Computed values

We ran r2SCAN+rVV10 on one CO molecule in amorphous Si4O5N2 (at one cell's bottleneck, in a ring of 6 Si, 3 N and 3 O atoms, centred 2.05 Å from the nearest atom of the undisturbed glass, closest contact O to O 2.47 Å) (remark: not checked against measurements; a learned potential made the glass; for the intact gas, which may also react with the glass) and found that its Ea for permeation (highest transition state on the easiest route through the glass vs. the free gas) is 1.24 eV, its migration barrier from the lowest-energy site to the highest saddle point on the most favorable path through the glass is 1.58 eV and its ΔZPE (permeation barrier) is 0.07 eV.
When one CO molecule in BPSG dielectric containing three boron and two phosphorus atoms per 14 silicon atoms (represented by Si₂₈B₆P₄O₇₅) (at the diffusion bottleneck of one supercell, ring containing 7 Si, 1 B, 2 P and 10 O, centred 2.2 Å from the nearest atom of the undistorted network, closest approach C···O 2.55 Å) is calculated with r2SCAN+rVV10 (remark: not checked against measurements; the glass is a bond-switching model), the Ea for permeation (highest transition state on the easiest route through the glass vs. the free gas) is 1.29 eV, the migration barrier from the lowest-energy site to the highest saddle point on the most favorable path through the glass is 1.62 eV and the ΔZPE (permeation barrier) is 0.06 eV.
When one Kr atom in amorphous SiBCN (hydrogen content 8 at.%, cell composition Si₂₈B₂₄N₅₄C₈H₁₀) is calculated with rev-vdW-DF2 on r2SCAN+rVV10 geometries (remark: not checked against measurements; the glass is a bond-switching model), the median Ea for permeation (highest transition state on the easiest route through the glass vs. the free gas, n = 5 cells) is 2.29 eV.
When one HF molecule in amorphous SiOCN with 11% H (modelled as Si40O40N18C10H14) (at one cell's bottleneck, in a ring of 12 Si, 1 C, 5 N and 6 O atoms, centred 2.33 Å from the nearest atom of the undisturbed glass, closest contact H to H 1.78 Å) is calculated with rev-vdW-DF2 on r2SCAN+rVV10 geometries (remark: not checked against measurements; the glass is a bond-switching model; for the intact gas, which may also react with the glass; one of the path's saddles is unconfirmed, so the barrier may be too low), the Ea for permeation (highest transition state on the easiest route through the glass vs. the free gas) is -0.10 eV and the migration barrier from the lowest-energy site to the highest saddle point on the most favorable path through the glass is 0.64 eV.
When one N2 molecule in amorphous Al2SiO5 is calculated with r2SCAN on r2SCAN+rVV10 geometries (remark: not checked against measurements; a learned potential made the glass; in some cells a lower path may be missing, or the top is approximate, as no saddle converged), the median Ea for permeation (highest transition state on the easiest route through the glass vs. the free gas, n = 5 cells) is 3.21 eV.
When one N2 molecule in amorphous ZrO2 (at one cell's bottleneck, in a ring of 5 Zr and 5 O atoms, centred 1.2 Å from the nearest atom of the undisturbed glass, closest contact N to O 2.21 Å) is calculated with r2SCAN+rVV10 (remark: not checked against measurements; a learned potential made the glass; bonds of the glass change; for the intact gas, which may also react with the glass), the Ea for permeation (highest transition state on the easiest route through the glass vs. the free gas) is 4.82 eV, the migration barrier from the lowest-energy site to the highest saddle point on the most favorable path through the glass is 3.86 eV and the ΔZPE (permeation barrier) is 0.07 eV.
When one CO2 molecule in organosilicate glass (SiCOH) with two methyl groups to three Si (modelled as Si27C18O45H54) (at one cell's bottleneck, centred 1.68 Å from the nearest atom of the undisturbed glass, closest contact O to H 2.33 Å) is calculated with r2SCAN+rVV10 (remark: not checked against measurements; the glass is a bond-switching model), the Ea for permeation (highest transition state on the easiest route through the glass vs. the free gas) is 0.05 eV, the migration barrier from the lowest-energy site to the highest saddle point on the most favorable path through the glass is 0.49 eV and the ΔZPE (permeation barrier) is 0.02 eV.
When one H2O molecule in amorphous SiOₓ with x = 1.5 (modelled as Si44O66) (at one cell's bottleneck, in a ring of 6 Si and 6 O atoms, centred 2.13 Å from the nearest atom of the undisturbed glass, closest contact H to O 1.79 Å) is calculated with r2SCAN+rVV10 (remark: not checked against measurements; the glass is a bond-switching model), the Ea for permeation (highest transition state on the easiest route through the glass vs. the free gas) is 0.65 eV, the migration barrier from the lowest-energy site to the highest saddle point on the most favorable path through the glass is 1.32 eV and the ΔZPE (permeation barrier) is 0.12 eV.
When one CO2 molecule in organosilicate glass (SiCOH) with CH2 as a quarter of its bridges (modelled as Si32C16O48H32) is calculated with rev-vdW-DF2 on r2SCAN+rVV10 geometries (remark: not checked against measurements; the glass is a bond-switching model; in some cells a lower path may be missing), the median Ea for permeation (highest transition state on the easiest route through the glass vs. the free gas, n = 5 cells) is 0.57 eV and the diffusion energy barrier ΔE_diff (top of the easiest pathway through the glass, with the lowest-energy site as zero), median value for 5 cells is 0.93 eV.
When one H2 molecule in normal-density SiO₂ continuous random network generated by bond switching (bottleneck geometry for a single cell: centre to nearest atom of the empty glass 2.12 Å, ring composition 8 Si and 8 O, shortest guest–glass separation H···O 2.41 Å) is calculated with rev-vdW-DF2 on r2SCAN+rVV10 geometries (remark: the same calculation in r2SCAN+rVV10 missed its lab check on average over such films; the glass is a bond-switching model), the Ea for permeation (highest transition state on the easiest route through the glass vs. the free gas) is 0.33 eV and the migration barrier from the lowest-energy site to the highest saddle point on the most favorable path through the glass is 0.43 eV.
When one NH3 molecule in amorphous silicon oxycarbide with 9% C and no H (modelled as Si42C10O64) (at one cell's bottleneck, in a ring of 9 Si, 2 C and 7 O atoms, centred 1.57 Å from the nearest atom of the undisturbed glass, closest contact H to O 1.70 Å) is calculated with rev-vdW-DF2 on r2SCAN+rVV10 geometries (remark: not checked against measurements; the glass is a bond-switching model; for the intact gas, which may also react with the glass), the Ea for permeation (highest transition state on the easiest route through the glass vs. the free gas) is 1.86 eV and the migration barrier from the lowest-energy site to the highest saddle point on the most favorable path through the glass is 2.67 eV.
When one triplet O2 molecule in hydrogenated amorphous silicon carbonitride (SiCN:H) with 39% H (modelled as Si36N22C28H54) is calculated with PBE0-D3(BJ) on r2SCAN+rVV10 geometries (remark: not checked against measurements; the glass is a bond-switching model; the search can miss sites where the gas takes an electron or reacts), the median Ea for permeation (highest transition state on the easiest route through the glass vs. the free gas, n = 5 cells) is 0.32 eV and the diffusion energy barrier ΔE_diff (top of the easiest pathway through the glass, with the lowest-energy site as zero), median value for 5 cells is 0.44 eV.